## gas-phase reaction MoH2(EtCp)2 → MoH2(EtCp) + EtCp
CCSD(T)//PBE0-D3(BJ) results
remark: not checked against measurements; a ground state's spin is unsure
ΔH_298K of reaction: 522.3 kJ mol⁻¹

## the gas-phase reaction TaH(NMe2)4 → Ta(NMe2)3 + HNMe2
PBE0-D3(BJ) results
remark: not checked against measurements
ΔH_298K for the reaction: 229.3 kJ mol⁻¹
entropy change of the reaction at 298 K and 1 bar: 186 J/(mol K)

## the gas-phase reaction Hdmap → CH3N(CH2)CH3 + CH3CHOH, Hdmap: 1-dimethylamino-2-propanol
ωB97M-V//PBE0-D3(BJ) results
remark: not checked against measurements
ΔH_298K of reaction: 329.6 kJ mol⁻¹

## SiH4 + OH → SiH3 + H2O (abstraction, gas phase)
r²SCAN-D4//ωB97X-D3(BJ) results
298 K reaction enthalpy: -111.2 kJ mol⁻¹

## gas-phase abstraction CuI + H → Cu + HI
CCSD(T)//ωB97X-D3(BJ) results
remark: the same calculation in ωB97M-V missed its lab check on transition metals' reaction enthalpies
298 K reaction enthalpy: -20.4 kJ mol⁻¹

## vapor-phase SiH2 insertion into a bond of RuCl2(CO)3 producing Ru(SiH2Cl)Cl(CO)3
r²SCAN-D4//ωB97X-D3(BJ) results
remark: the same calculation in ωB97M-V missed its lab check on transition metals' reaction enthalpies
298 K reaction enthalpy: -371.7 kJ mol⁻¹

## gas-phase reaction As(OMe)3 + H2O → As(OH)(OMe)2 + MeOH
PBE0-D3(BJ) results
remark: not checked against measurements
ΔH_298K for the reaction: -1.0 kJ mol⁻¹
entropy change of the reaction at 298 K and 1 bar: 13 J/(mol K)

## gas-phase reaction SeEt2 + HF → SeEtF + C2H6
r²SCAN-D4//PBE0-D3(BJ) results
remark: not checked against measurements
ΔH_298K for the reaction: 52.7 kJ mol⁻¹

## gas-phase reaction Ru(C2H5)Cp(CO)2 + cyclo[OSiH2OSiH2OSiH2] → Ru(OSiH2OSiH2OSiH2CH2CH3)Cp(CO)2, second reactant: a molecular model of a siloxane ring of three Si; surface modeled: silica
PBE0-D3(BJ)//ωB97X-D3(BJ) results
remark: not checked against measurements
298 K reaction enthalpy: 69.8 kJ mol⁻¹

## gas-phase reaction GeMe3(O2CH) → GeHMe3 + CO2
ωB97M(2)//PBE0-D3(BJ) results
remark: not checked against measurements
ΔH_298K for the reaction: 39.1 kJ mol⁻¹

## reaction of Si(CH3)4 with Si2H6 to form CH3Si(CH3)2SiH3 and SiH3CH3 in the gas phase
CCSD(T)//ωB97X-D3(BJ) results
remark: not checked against measurements
298 K reaction enthalpy: 9.0 kJ mol⁻¹

## the gas-phase ligand exchange Co(CH2CHCH2)(CO)3 + Zn(C2H5)2 → Co(C2H5)(CO)3 + Zn(CH2CHCH2)(C2H5)
PW6B95-D3(BJ)//ωB97X-D3(BJ) results
remark: not checked against measurements
298 K reaction enthalpy: 77.3 kJ mol⁻¹

## gas-phase reaction AlF → Al + F
ωB97M(2)//PBE0-D3(BJ) results
remark: not checked against measurements
ΔH_298K of reaction: 674.0 kJ mol⁻¹

## bimolecular gas-phase abstraction step H + RhCl(CO)2 → Rh(CO)2 + HCl
r²SCAN-D4//ωB97X-D3(BJ) results
remark: the same calculation in ωB97M-V missed its lab check on transition metals' reaction enthalpies
298 K reaction enthalpy: -29.4 kJ mol⁻¹

## the gas-phase ligand exchange MoI4 + SiH2Cl2 → MoClI3 + SiH2ClI
CCSD(T)//ωB97X-D3(BJ) results
remark: not checked against measurements
298 K reaction enthalpy: 32.8 kJ mol⁻¹

## gas-phase silylation Ni(CH2CHCH2)Cp + SiH4 → Ni(SiH3)Cp + CH3CHCH2
r²SCAN-D4//ωB97X-D3(BJ) results
remark: not checked against measurements
298 K reaction enthalpy: 99.1 kJ mol⁻¹

## vapor-phase SiCl2 insertion into a bond of SiF4 producing SiCl2FSiF3
CCSD(T)//ωB97X-D3(BJ) results
298 K reaction enthalpy: -106.4 kJ mol⁻¹

## gas-phase reaction HCl + SiH(NH2)3 → H2 + SiCl(NH2)3, second reactant: a molecular model of a hydride on nitride; surface modeled: silicon nitride
PBE0-D3(BJ)//ωB97X-D3(BJ) results
remark: not checked against measurements
298 K reaction enthalpy: -103.3 kJ mol⁻¹

## gas-phase abstraction Ni(tmeda)Cl2 + H → Ni(CH3N(CH2)CH2CH2N(CH3)CH3)Cl2 + H2, tmeda: tetramethylethylenediamine
ωB97M-V//ωB97X-D3(BJ) results
remark: this method missed its lab check on transition metals' reaction enthalpies; spin-contaminated
298 K reaction enthalpy: -75.9 kJ mol⁻¹
ΔG_rxn (100 °C, 1 bar): -82.0 kJ mol⁻¹
ΔG_rxn (200 °C, 1 bar): -83.7 kJ mol⁻¹
ΔG_rxn (300 °C, 1 bar): -85.4 kJ mol⁻¹
ΔG_rxn (400 °C, 1 bar): -87.1 kJ mol⁻¹

## the gas-phase reaction Si2Cl6 + H2O → Si(SiCl3)Cl2(OH) + HCl
r²SCAN-D4//PBE0-D3(BJ) results
ΔH_298K for the reaction: -13.9 kJ mol⁻¹

## gas-phase reaction Ir(MeCp)(chd) + HF → IrF(chd) + MeCpH, chd: 1,3-cyclohexadiene
ωB97M-V//PBE0-D3(BJ) results
remark: not checked against measurements
ΔH_298K for the reaction: 184.0 kJ mol⁻¹
G(products) − G(reactants) at 298 K and 1 bar: 167 kJ mol⁻¹
G(products) − G(reactants) at 500 K and 1 bar: 156 kJ mol⁻¹
G(products) − G(reactants) at 700 K and 1 bar: 145 kJ mol⁻¹

## the gas-phase oxidative addition NiCl2 + NH3 → NiH(NH2)Cl2
r²SCAN-D4//ωB97X-D3(BJ) (ωB97X-V for some structures) results
remark: the same calculation in ωB97M-V missed its lab check on transition metals' reaction enthalpies; spin-contaminated; a species has a lower, rearranged form
298 K reaction enthalpy: 123.5 kJ mol⁻¹

## gas-phase ligand exchange Cu(iPr-amd) + AlH(CH3)2 → CuH + Al(iPr-amd)(CH3)2, iPr-amd: N,N'-diisopropylacetamidinate
r²SCAN-D4//ωB97X-D3(BJ) results
remark: not checked against measurements
298 K reaction enthalpy: -151.6 kJ mol⁻¹

## gas-phase reaction CH2CHCCH → CH2CCCH + H
r²SCAN+rVV10//PBE0-D3(BJ) results
ΔH_298K of reaction: 379.3 kJ mol⁻¹

## reaction of InCl3 with SiHCl3 to form In(SiCl3)Cl2 and HCl in the gas phase
ωB97M-V//ωB97X-D3(BJ) results
remark: not checked against measurements
298 K reaction enthalpy: 69.2 kJ mol⁻¹
ΔG_rxn (100 °C, 1 bar): 72.3 kJ mol⁻¹
ΔG_rxn (200 °C, 1 bar): 74.0 kJ mol⁻¹
ΔG_rxn (300 °C, 1 bar): 75.8 kJ mol⁻¹
ΔG_rxn (400 °C, 1 bar): 77.5 kJ mol⁻¹

## gas-phase reaction Hf(CH3O)(MeCp)2(CH3) + cyclo[OSiH2OSiH2] → Hf(OSiH2OSiH2OCH3)(MeCp)2(CH3), second reactant: a molecular model of a siloxane ring of two Si; surface modeled: silica
ωB97M-V//ωB97X-D3(BJ) results
remark: not checked against measurements
298 K reaction enthalpy: -166.4 kJ mol⁻¹
ΔG_rxn (100 °C, 1 bar): -103.9 kJ mol⁻¹
ΔG_rxn (200 °C, 1 bar): -85.6 kJ mol⁻¹
ΔG_rxn (300 °C, 1 bar): -67.2 kJ mol⁻¹
ΔG_rxn (400 °C, 1 bar): -48.7 kJ mol⁻¹

## gas-phase reaction MoOCl4 + Si(OSiH3)3 → MoCl4 + Si(O)(OSiH3)3, second reactant: a molecular model of an E′ centre, which is a threefold Si with an unpaired electron; surface modeled: silica
r²SCAN-D4//ωB97X-D3(BJ) results
remark: not checked against measurements; the pair has a much lower bound form, so the molecule may stay on the site instead
298 K reaction enthalpy: -3.8 kJ mol⁻¹

## the gas-phase reaction Ru(CH2CHCHCH2)(CO)3 → Ru(CH2CHCHCH2)(CO)2 + CO
r²SCAN+rVV10//PBE0-D3(BJ) results
remark: the same calculation in ωB97M-V missed its lab check
ΔH_298K of reaction: 186.2 kJ mol⁻¹

## gas-phase reaction Al(CH3CH(CH2)CH3)2F → Al(CH3CH(CH2)CH3)(CH3CHCH2)F + CH3
optB88-vdW//PBE0-D3(BJ) results
remark: not checked against measurements
ΔH_298K of reaction: 303.1 kJ mol⁻¹

## gas-phase reaction SnH3(NEt2) → SnH3(NHEt) + C2H4
ωB97M-V//PBE0-D3(BJ) results
remark: not checked against measurements
ΔH_298K for the reaction: 74.6 kJ mol⁻¹
G(products) − G(reactants) at 298 K and 1 bar: 25 kJ mol⁻¹
G(products) − G(reactants) at 500 K and 1 bar: -9 kJ mol⁻¹
G(products) − G(reactants) at 700 K and 1 bar: -43 kJ mol⁻¹

## the gas-phase reaction Mg(NMe2)2 → MgH(NMe2) + MeN=CH2
PBE0-D3(BJ) results
remark: not checked against measurements
ΔH_298K for the reaction: 139.9 kJ mol⁻¹
entropy change of the reaction at 298 K and 1 bar: 167 J/(mol K)

## gas-phase silylation MoH2Cp2 + Si2H6 → MoH(SiH3)Cp2 + SiH4
PBE0-D3(BJ)//ωB97X-D3(BJ) results
remark: not checked against measurements
298 K reaction enthalpy: -36.2 kJ mol⁻¹